Mo(C6H6)2 adsorbate on the Si termination of hexagonal MoSi2(10-11) by rev-vdW-DF2 => d_max(Mo-C) within the adsorbate 2.31 Å, longest carbon-carbon bond length in the adsorbate 1.43 Å
Mo(CO)6 adsorbed on the (110) facet of Mo3Si with Si as the terminating layer by rev-vdW-DF2 => d_max(Mo-C) within the adsorbate 2.07 Å, d_max(C-O) within the adsorbate 1.16 Å